DFT results

Calculations on Na2ZnSiS4 (Pc) (on the lattice of Ag2ZnSiS4) with DFT-r2SCAN yield an electron effective mass of 0.35 m_e.